Computed values

1. clean Cu(111), reaction Hf(NMe2)4 → C8H23HfN4* + H* (by C-H scission; Hf(NMe2)4 = tetrakis(dimethylamido)hafnium) at a full inhibitor layer of 3-hexyne (bound by hexyne → C6H9* + ½ H2; 2.7 per nm²), lateral cell area: 1.48 nm²: r²SCAN+rVV10 (remark: an unconfirmed saddle; the inhibitors move aside, over an unknown barrier) Bader charge of the reacting Cu atom at the transition state 0.06 e, Bader charge of the reacting C atom at the transition state 0.53 e, Bader charge of the reacting H atom at the transition state -0.28 e